Crystal; Space group; System; experimental value; Functional; Calculated band gap [eV]
L10 IrTi; -; -1.6% [110] uniaxial strain; unstrained IrTi (phase not stated): band gap 0 eV (a metal, no gap); AM05; 0.00
cubic Ir2ScHf; Fm-3m; -; -; HSE03; 0.00
tetragonal Ga4Ru2TaTi; P4mm; -; -; HSE06; 0.00
L21 InFeCo2; -; -; -; HSE06; 0.00